* SiC [P63mc], interstitial N at the threading edge (a-type) dislocation, 4H polytype, Burgers vector 1/3⟨11-20⟩, line along [0001], glide plane (1-100), lowest core structure found, one defect per 10.1 Å of line: DFT-r2SCAN distance from N to its nearest atom (in the bulk, charge 0) 1.38 Å, Löwdin charge of N (in the bulk, charge 0) -0.73 e, Hirshfeld moment of N (in the bulk, charge 0) 0.10 μB, relaxation volume (in the bulk, charge 0) 11.4 Å³